Calculated properties

r2SCAN meta-GGA predicts that AgCuPO4 in P21/c has an Ag RMS displacement per axis at 0 K of 0.047 Å, a Cu RMS displacement per axis at 0 K of 0.046 Å, a P RMS displacement per axis at 0 K of 0.041 Å and an O RMS displacement per axis at 0 K of 0.061 Å.
r2SCAN meta-GGA gives BaCl2·2H2O in P21/c a Ba RMS displacement per axis at 0 K of 0.044 Å, an O RMS displacement per axis at 0 K of 0.076 Å, a H RMS displacement per axis at 0 K of 0.150 Å and a Cl RMS displacement per axis at 0 K of 0.065 Å.
r2SCAN meta-GGA predicts that CaGa2O4 (calcium gallate) in Pna21 has a Ca RMS displacement per axis at 0 K of 0.050 Å, a Ga RMS displacement per axis at 0 K of 0.039 Å and an O RMS displacement per axis at 0 K of 0.059 Å.
r2SCAN meta-GGA predicts that NiAs-type CuSn has a Cu RMS displacement per axis at 0 K of 0.046 Å and a Sn RMS displacement per axis at 0 K of 0.040 Å.
r2SCAN meta-GGA gives ZnAlON in Pca21 a Zn RMS displacement per axis at 0 K of 0.041 Å, an Al RMS displacement per axis at 0 K of 0.042 Å, an O RMS displacement per axis at 0 K of 0.052 Å and a N RMS displacement per axis at 0 K of 0.049 Å.
r²SCAN+rVV10 gives strontium indium arsenide (Sr3In2As4) in C2/c a Sr RMS displacement per axis at 0 K of 0.048 Å, an In RMS displacement per axis at 0 K of 0.040 Å and an As RMS displacement per axis at 0 K of 0.045 Å.
r2SCAN meta-GGA gives Ba(NH3)(BH4)2 in Pnma a Ba RMS displacement per axis at 0 K of 0.045 Å, a B RMS displacement per axis at 0 K of 0.082 Å, a N RMS displacement per axis at 0 K of 0.088 Å and a H RMS displacement per axis at 0 K of 0.172 Å.
r²SCAN+rVV10 predicts that barium magnesium bismuth antimonide (Ba2MgBiSb) in Cmc21 has a Ba RMS displacement per axis at 0 K of 0.043 Å, a Mg RMS displacement per axis at 0 K of 0.064 Å, a Bi RMS displacement per axis at 0 K of 0.038 Å and a Sb RMS displacement per axis at 0 K of 0.041 Å.
r²SCAN+rVV10 predicts that Ba2ZnAsN in P21/m has a Ba RMS displacement per axis at 0 K of 0.040 Å, a Zn RMS displacement per axis at 0 K of 0.045 Å, an As RMS displacement per axis at 0 K of 0.045 Å and a N RMS displacement per axis at 0 K of 0.067 Å.
r2SCAN meta-GGA predicts that BaGe6N8 in Imm2 has a Ba RMS displacement per axis at 0 K of 0.042 Å, a Ge RMS displacement per axis at 0 K of 0.034 Å and a N RMS displacement per axis at 0 K of 0.055 Å.
r²SCAN+rVV10 predicts that hexagonal lithium aluminum layered double hydroxide chloride has a Li RMS displacement per axis at 0 K of 0.087 Å, an Al RMS displacement per axis at 0 K of 0.047 Å, an O RMS displacement per axis at 0 K of 0.057 Å, a H RMS displacement per axis at 0 K of 0.139 Å and a Cl RMS displacement per axis at 0 K of 0.070 Å.
r2SCAN meta-GGA gives intermetallic MgAg2In in Fm-3m a Mg RMS displacement per axis at 0 K of 0.064 Å, an Ag RMS displacement per axis at 0 K of 0.050 Å and an In RMS displacement per axis at 0 K of 0.043 Å.
r²SCAN+rVV10 predicts that Cs2PbCl6 (cesium hexachloroplumbate(IV)) in Fm-3m has a Cs RMS displacement per axis at 0 K of 0.051 Å, a Pb RMS displacement per axis at 0 K of 0.038 Å and a Cl RMS displacement per axis at 0 K of 0.065 Å.
r2SCAN meta-GGA predicts that bismuth chromium oxide (Bi2CrO6) in Aea2 has a Bi RMS displacement per axis at 0 K of 0.035 Å, a Cr RMS displacement per axis at 0 K of 0.043 Å and an O RMS displacement per axis at 0 K of 0.067 Å.
r²SCAN+rVV10 gives TlBiTe2 (thallium bismuth telluride) in R-3m a Tl RMS displacement per axis at 0 K of 0.045 Å, a Bi RMS displacement per axis at 0 K of 0.039 Å and a Te RMS displacement per axis at 0 K of 0.041 Å.
r2SCAN meta-GGA predicts that cobalt palladium phosphide (CoPdP) in P4/nmm has a Co RMS displacement per axis at 0 K of 0.037 Å, a Pd RMS displacement per axis at 0 K of 0.040 Å and a P RMS displacement per axis at 0 K of 0.044 Å.